At the r2SCAN+rVV10 level, Al3CrO4(OH)4 (R3m) shows a formation energy of -2.38 eV per atom.
At the DFT (r2SCAN) level, orthorhombic tantalum dioxychloride (Cmcm) shows a density of 5.54 g/cm³, an energy above competing phases of 18 meV/atom and a cohesive energy of 6.38 eV/atom.